{"formula": "oxygen-vacancy–nitrogen complex near the interface of an amorphous HfO2 film on amorphous SiO2", "case": "at a depth of 1.2 Å in amorphous HfO2 from interface 1", "xc": "HSE06", "remark": "one site in one model; a metastable level; this method missed its lab check", "thermodynamic charge-state transition energy (0/-1) measured from the valence band top of amorphous HfO2 [eV]": 1.95}